| Crystal | System | Theory | Shortest bond from adsorbate C to surface Ru [Å] |
|---|---|---|---|
| clean Ru(10-10) surface with adsorbed C6H5NH2 | adsorbed as the whole molecule, 1.09 per square nanometre | vdW-DF2 | 2.31 |